Computed values

Q: What does HSE06 give for N on B's site in BN in F-43m (net spin 0 μB at charge +2 and 1 μB at charge +1)?
A: The double donor level (2+/1+) above Ev is 1.46 eV and the double donor level (2+/1+) below Ec is 4.33 eV.

Q: What does HSE06 give for a near-interface O vacancy with incorporated H in the HfO2/Ge(001) stack (0.4 Å deep in a-HfO2 from interface 1 (top (001) surface of Ge)) (remark: one site in one model; the passivant doesn't stay bonded at the defect; includes a wider rearrangement of the stack; not checked against measurements)?
A: The passivation energy E_pass vs. molecular H2 (EF = Ev + Eg/2 of Ge, exothermic if negative) is -1.08 eV.

Task: estimate the DD-PBE0 on HSE06 geometries result for a Ti–Li defect pair (Ti_Al–Li_Al) in wurtzite aluminium nitride in P63mc (charge +1, spin 1, about C1 symmetry, nucleus: Al with 4 N at 1.87 to 1.90 Å, 3.18 Å from the atom with the most spin) (remark: the ground state is unsure; the isotropic part lacks core polarization).
Answer: isotropic ²⁷Al HFCC -13.4 MHz and axial part b of the aluminum-27 hyperfine interaction (A∥ = A_iso + 2b) 0.54 MHz

Q: What does r2SCAN give for Al on the W site at the coincidence interface between tetragonal WSi2(110) and Ti-terminated TiN(111) (1 solute per 0.71 nm², 4:9 surface unit cell match, twist angle 0.2°, TiN strain 1.2% and 0.4%) (remark: not checked against measurements; an idealized interface, with no sites tried inside the TiN; the conductor would break within itself first)?
A: The E_seg,FS (substitutional site in bulk WSi2, solute on the WSi2 fracture surface, negative if favourable) is -3.37 eV.

Q: What does PBE0-D4//rev-vdW-DF2 give for the sublimation Cd2(C7H14NS2)4(s) → Cd2(C7H14NS2)4(g) (C7H14NS2 has SMILES CC(C)N(C(=S)[S-])C(C)C) (molecular crystal, space group P21/c, 2 formula units per primitive cell) (remark: the same calculation in rev-vdW-DF2 missed its lab check on differences between like compounds)?
A: The sublimation energy at 0 K without ZPE is 232.3 kJ/mol, the sublimation enthalpy ΔH_sub at 298 K is 229.3 kJ/mol and the D4 dispersion contribution to the static sublimation energy is 235.0 kJ/mol.

Q: What does r2SCAN on HSE06 geometries give for C on O's site next to Mg on Zr's site in monoclinic ZrO2 in P21/c (charge 0, spin 1, on the O site with 3 Zr at a mean 2.09 Å, about C1 symmetry, nucleus: O with 3 Zr at 2.03 to 2.13 Å, 2.76 Å from the atom with the most spin) (remark: in a test radical the isotropic part was over 25% off the all-electron value)?
A: The ¹⁷O A_iso is -8.11 MHz and the anisotropic part b of the ¹⁷O hyperfine interaction (A∥ = a_iso + 2b) is -2.87 MHz.

Task: estimate the LAK on r2SCAN geometries result for a Zn atom (bonded to 4 O; 3.89 Å from the defect) at an O vacancy holding one H (charge +1; as H on metal; the missing O was bonded to 1 Ga and 2 Zn; nearest metals Ga at 1.7 Å, Zn at 1.9 Å, Zn at 3.3 Å, Zn at 3.3 Å and Ga at 3.3 Å) in amorphous Ga-Zn oxide (Ga:Zn = 1:2) (remark: such values missed their lab check; a learned potential made the glass).
Answer: ⁶⁷Zn quadrupole coupling constant (C_Q) 22.4 MHz

Q: What does r2SCAN+rVV10 give for CoCp2 adsorbed on bare InP(110) (coverage 0.68 × 10¹⁴ cm⁻², molecular state) (remark: this method missed its lab check)?
A: The E_slab+ads − E_slab − E_ads,free is -1.07 eV.

Task: estimate the PBE0-D3(BJ) on r2SCAN+rVV10 geometries result for the reaction Si-O + H2 → Si-H + H-O of one molecule with one Si-O bond in Al2SiO5 (amorphous) (lowest located in a site search for this bond type) (remark: the same calculation in r2SCAN+rVV10 missed its lab check on reaction energies; a learned potential made the glass; the search is unsure in glasses with a metal).
Answer: energy of reaction from the separated gas molecule and glass, negative when energetically favored 0.31 eV

Task: estimate the ωB97M-V//ωB97X-D3(BJ) result for the gas-phase ligand exchange WH2(O)F2 + SiH4 → WH3(O)F + SiH3F (remark: not checked against measurements).
Answer: enthalpy change of the reaction at 298 K -33.5 kJ/mol, reaction free energy ΔG at 100 °C and 1 bar -38.4 kJ/mol, reaction free energy ΔG at 200 °C and 1 bar -39.6 kJ/mol, reaction free energy ΔG at 300 °C and 1 bar -40.8 kJ/mol and reaction free energy ΔG at 400 °C and 1 bar -41.9 kJ/mol

Task: estimate the DD-RSH-CAM result for Ce replacing Ti (Ce_Ti) in rutile titanium(IV) oxide (remark: this charge state isn't settled).
Answer: nearest-neighbor Ce-O distance (charge state +2) 2.06 Å and displacement of Ce from the lattice site in charge state +2 0.57 Å

Task: estimate the LAK with a full core hole on r2SCAN geometries result for an O atom (of a hydroxyl; neighbours Ga at 1.94 Å (which has 5 O), Ga at 2.02 Å (5 O); H at 0.974 Å; 0.97 Å from the defect) at interstitial H (charge +1; as a hydroxyl; nearest metals Ga at 2.4 Å, Ga at 2.5 Å, Ga at 2.9 Å, In at 3.0 Å and Ga at 3.1 Å) in amorphous oxide of In and Ga in the atomic ratio 1:5 (broadened by 1 eV, energy scale aligned to the experimental peak of ZnO) (remark: not checked against measurements; a learned potential made the glass; includes a lasting rearrangement of the glass).
Answer: absolute height of the 1st of 3 peaks in the oxygen K-edge absorption spectrum 1.38 Mb, O K-edge absorption cross section at the 2nd of 3 peaks 1.17 Mb and O K-edge absorption cross section at the 3rd of 3 peaks 0.68 Mb

Task: estimate the HSE06-D3//r2SCAN+rVV10 result for Hf(NMe2)4 adsorbed on bare Ge(111), with adatoms and rest atoms (2×2) (coverage 0.60 × 10¹⁴ cm⁻², molecular state) (remark: the same calculation in r2SCAN+rVV10 missed its lab check).
Answer: E_slab+ads − E_slab − E_ads,free -1.58 eV

Q: What does optB88-vdW//rev-vdW-DF2 give for the reaction Al(C2H5)2(dmap)* → Al(C2H5)(dmap)* + C2H5* on Al-terminated Ni2Al3(10-11) (dmap: 1-dimethylamino-2-propoxide) (remark: the same calculation in rev-vdW-DF2 missed its lab check; no saddle was found on the path)?
A: The E_max(proposed path) − E(adsorbed reactant) is 0.42 eV and the barrier along the proposed path, relative to the gas-phase reactant is -1.64 eV.

Task: estimate the HSE06 result for an Y–P defect pair (Y_Zr–P_Si) in tetragonal zirconium(IV) silicate in I41/amd (lowest-energy configuration for each charge state) (remark: the pair may not be bound; not checked against measurements).
Answer: lowest diagonal component of the elastic dipole tensor in its principal axes, for charge state -2 and a Fermi level at the valence band edge (positive if it swells the crystal) 16.8 eV, intermediate principal component of the defect elastic dipole in charge state -2, Fermi energy at the valence-band maximum, positive for a defect that expands the host 18.7 eV and elastic dipole tensor, max. principal value (q = -2, EF at VBM, > 0 for expansion) 27.9 eV

Task: estimate the ωB97M-V/SMD//B3LYP-D4 result for TS1 for aqueous OH⁻/N(CH3)4⁺ cleavage of the Si-N bond in the silicon nitride cluster Si(NHSiH3)(NH2)2-NHSiH3 (3 further explicit waters, etchant at 1 mol/L, its parts already together, associative path; at this point: Si-O forms).
Answer: Si-N WBO (bond to leaving group) 0.75, IAO partial charge of the central Si 1.71 e, IAO charge on the leaving N -1.18 e and bond order (Wiberg) of the nascent Si–O bond 0.16